Simulation summary

* Y<sub>2</sub>Ni<sub>4</sub>In<sub>3</sub> [Cmce]: DFT-r2SCAN volume per atom 18.0 A^3/atom
* ZnRuSbO<sub>6</sub> [P4<sub>2</sub>nm]: DFT-r2SCAN conduction-band effective mass 2.30 m₀
* YPuO<sub>2</sub>Te [I4mm]: DFT-r2SCAN absolute local spin moment on Pu including SOC 4.11 Bohr magnetons, total spin magnetic moment with spin-orbit coupling 4.84 μB per formula unit
* Ni<sub>3</sub>PtZn<sub>4</sub> [Pmmm]: DFT-r2SCAN Ni–Zn nearest-neighbor distance 2.47 Å, Pt–Zn nearest-neighbor distance 2.55 Å
* C<sub>13</sub>H<sub>17</sub>N<sub>3</sub>O<sub>4</sub> [P-1]: r2SCAN+rVV10 electron effective mass at 6° from the b axis 28 m₀
* Ni<sub>2</sub>PTe<sub>2</sub> [P6<sub>3</sub>/mmc]: DFT-HSE06 calculated E<sub>gap</sub> with SO coupling 0.00 eV
* Ni<sub>3</sub>Ge [I4/mmm]: DFT-r2SCAN shear elastic modulus 73.4 GPa, Young's modulus 198 GPa, Poisson's ratio ν 0.35, mass per unit volume 9.35 g cm⁻³, bulk modulus under hydrostatic loading 214 GPa, universal anisotropy index A^U 0.88
* MgZn<sub>4</sub>O<sub>5</sub> [P3m1]: DFT-r2SCAN m<sub>e</sub>* (DOS) 0.28 m₀, 300 K effective density of conduction-band states N<sub>C</sub> 3.7e+18 per cm³, energy separation to the next conduction band 0.38 eV, hole effective mass m<sub>p</sub>* 2.2 m₀, m*<sub>DOS</sub>,h 2.8 m₀, effective density of states in the valence band at 300 K 1.2e+20 per cm³